Simulation summary

We ran PBE on YLuP2O8 (I-4m2, #119) (remark: doubtful: it includes the strain energy of another functional's geometry) and found that its mixing energy relative to LuPO4 and YPO4 in the I41/amd structure is 1.802 meV atom⁻¹.